Q: What does r2SCAN+D3(BJ)-ATM+SOC give for a two-dimensional structure of Ti4S4TeSe3 (P3m1, No. 156) (1 layer) (remark: doubtful: it includes the strain energy of another functional's geometry)?
A: The E_f is -1.32 eV atom⁻¹.

Task: estimate the vdW-DF-cx result for the (001) surface plane of alpha-cristobalite silica (P41212, No. 92) (7.1 Å film) (remark: doubtful: it includes the strain energy of another functional's geometry).
Answer: surface energy 2.06 J/m^2
When SiO2 (phase not stated) is measured, the mean surface energy is 0.307 J/m² (silica).

Q: What does PBEsol give for Ta5NbN6 (P-62m)?
A: The frequency of the lowest Γ-point optical mode (negative values denote imaginary frequencies) is 149.4 cm-1.

Q: What does PBE give for half-Heusler LiZnAs (F-43m)?
A: The lattice parameter along the a axis is 5.972 Å, the crystallographic density D_x is 4.591 g/cm³, the avg. NN distance r_NN is 2.586 Å and the mean separation ⟨d⟩ between arsenic and its 8 closest neighbors is 2.586 Å.
In the lab, LiZnAs (F-43m) shows a = 5.92 Å (antifluorite type) and a density of 4.58 g/cm³ (zincblende).